Computed values

| compound | symmetry | method | reflectance trough wavelength [nm] | R_min at the reflectivity dip [%] |
|---|---|---|---|---|
| SrIn | Pmma | r2SCAN | 600 | 53 |
| TiRhSi | P-62m | r2SCAN | 520 | 48 |
| Ti3PtN | I4/mcm | r2SCAN | 510 | 45 |
| SmZn12 | I4/mmm | r2SCAN | 660 | 59 |
| YCo2GeSi | I4mm | r2SCAN | 550 | 38 |
| Ba3Te2 | R-3m | r²SCAN+rVV10 | 670 | 12 |
| Ba3CaTe2O9 | P-3m1 | r2SCAN | 530 | 6 |
| Cs2KTe3 | Cmcm | r²SCAN+rVV10 | 510 | 12 |
| Y4CuTeSe2 | P2/m | r²SCAN+rVV10 | 460 | 24 |
| CaLa3Rh8 | R3m | r2SCAN | 480 | 50 |
| ScCu5Ga2 | P4/mmm | r2SCAN | 400 | 46 |
| Sc4MnRh5 | P4/mmm | r2SCAN | 420 | 33 |
| La2YAs3 | P-3m1 | r²SCAN+rVV10 | 520 | 32 |
| Rh3InPbS2 | R-3m | r2SCAN | 450 | 37 |
| Sc2RhZn | Fm-3m | r2SCAN | 560 | 30 |
| Mg3Ag2Al4 | C2/m | r2SCAN | 570 | 72 |
| Ca2Cu3GaAl4 | P-4m2 | r2SCAN | 420 | 47 |
| MgHfZn4 | P6/mmm | r2SCAN | 450 | 47 |
| Ti4PSe5 | C2/m | r2SCAN | 440 | 30 |
| Ca2MgPd5Zn2 | P4/mbm | r2SCAN | 520 | 52 |
| V3Mo2Ru | P4/mmm | r2SCAN | 400 | 59 |
| Zr3Pt12Ga | P4/mmm | r2SCAN | 550 | 55 |
| Ba2SrSn2Sb4 | C2/m | r²SCAN+rVV10 | 700 | 39 |
| YPdAgIn | F-43m | r2SCAN | 470 | 26 |
| ErFe2Si2 | I4/mmm | r2SCAN | 430 | 38 |
| Ba2Pt4ZnGa3 | P-4m2 | r2SCAN | 410 | 39 |
| RhNb3Se6 | P6322 | r2SCAN | 710 | 35 |
| Y3CuIn3Ge2 | P-62m | r2SCAN | 600 | 49 |
| Ir4Zn5 | I4/mmm | r2SCAN | 610 | 50 |
| Ag5SF5 | C2/m | r2SCAN | 400 | 5 |
| Ba3MgZn2 | P4/mmm | r2SCAN | 670 | 51 |
| Ti2Ir3Zn2 | C2/m | r2SCAN | 510 | 50 |